Calculated properties

## Ba$_{2}$Pt$_{4}$NiGe$_{3}$ [#115], neutral Pt vacancy (site 2 of 3), 30-atom cell, from the pure elements
MACE-MPA-0 (machine-learned potential) results
formation energy: 1.17 eV